[HSE06-D3(BJ)//r²SCAN+rVV10] hydroxylated α-cristobalite SiO₂(101) with 4.9 single silanols per nm², reaction O-H* + SiMe3(NMe2) → O-SiMe3* + HNMe2 (first ligand exchange), slab model with a 1.63 nm² lateral cell (remark: r2SCAN+rVV10 missed its lab check on barriers): activation barrier (from the adsorbed state) = 0.65 eV, transition-state energy (relative to the separated reactants) = -0.40 eV, reverse barrier (from the adsorbed products) = 1.49 eV, overall barrier (largest rise from any state to a later one, desorption included) = 0.82 eV